Calculated properties

a slab model of the monoclinic ZrO₂ (1̄11) surface (P21/c, free-standing, 3 cation layers) (each face losing 4 O per 44 Å² and gaining 2 F for every O lost) was studied in r2SCAN+rVV10 (remark: not checked against measurements), where its in-plane surface stress τ in the direction of the 6.76 Å cell vector (positive in tension) equals -0.16 N/m, its surface stress f⊥ (perpendicular to the 6.76 Å cell edge, positive for tension) equals -1.15 N/m and its absolute shear surface stress along the 6.76 Å lattice vector equals 0.63 N/m.